DFT results

- Ga2GdPd2Si [Cmmm]: HSE06 hybrid DFT magnetization M 1.2 μB/atom
- Ga3Al2As3Sb2 [Imm2], neutral As interstitial, 30-atom cell: r²SCAN+D3(BJ) (remark: doubtful) total spin moment m_s of the cell 0.428 μ_B, max. atomic spin moment m_s 0.067 μ_B
- zinc-blende InP, Ir substitutional on In (Ir_{In}), 1 of 16 replaced: revTPSS (remark: doubtful: it includes the strain energy of another functional's geometry) substitution energy E_sub 1.9 eV
- Hf8C4N3 [C2/m], neutral O interstitial, 30-atom cell: HSE06 hybrid DFT average DOS within approximately ±0.4 eV of the Fermi level 0.195 states/eV per atom
- NiTa2V3 [R-3m], neutral Ta-on-Ni antisite (Ta_{Ni}), 24-atom cell, μ_i = μ_i(pure element): GGA-PBEsol formation enthalpy 0.8 eV
- In2Al2NP3 [P3m1], (11-20) surface, 9.6 Å film: r²SCAN+D4 VBM depth below vacuum 5.5 eV
- ReSe4Zr, atomically thin sheet: r2SCAN meta-GGA average DOS within approximately ±0.4 eV of the Fermi level 0.463 states/eV per atom
- LaSb(110) [P4/mmm], d_slab = 17.5 Å: r2SCAN meta-GGA E_surf 0.7 J/m^2
- Cu2SSe2Sn(110) [Cmc21], d_slab = 17.6 Å: HSE06 hybrid DFT electron affinity χ 4.8 eV
- PdNi [P3m1], (11-20) surface, 6.6 Å film: MEAM (force field) E_surf 1.6 J/m^2
- delta-MoN [P63mc], La substitutional on Mo (La_{Mo}) (site 1 of 2), 1 of 16 replaced: r²SCAN-L substitution energy E_sub 1.7 eV
- FeCo4Ge [C2/m]: GGA-PBEsol magnetization M 1.2 μB/atom
- CrW3(110) [Fm-3m], d_slab = 6.5 Å: DFT-LDA (remark: doubtful: it includes the strain energy of another functional's geometry) E_surf 3.7 J/m^2
- In2Ga3PAs4 [Cm], Al substituting for In (next to 3 As and 1 P), 1 in 6: rSCAN (remark: doubtful: it includes the strain energy of another functional's geometry) substitution energy E_sub -0.6 eV
- Li2BaP2 [Fmmm]: GGA-PBEsol calculated density 3.622 g/cc, average nearest-neighbor distance 2.616 angstrom, average distance from P to its 5 nearest neighbors 2.533 angstrom
- Ni5Pd [P-6m2]: EAM (force field) (remark: without LO-TO splitting) maximum zone-center phonon frequency (no LO-TO splitting) 298 cm-1